DFT results

perovskite compound BaZrO3, (001) film at +3% biaxial strain, space group Ima2, pseudocubic axes a ≤ b / LDA (remark: not checked against measurements; functionals disagree on how polar it is; its symmetry isn't settled) / mean polar off-centring of zirconium along the a axis: 0.035 Å / polar displacement parallel to b averaged over zirconium sites: 0.035 Å / average polar shift of Zr in the c direction: 0.000 Å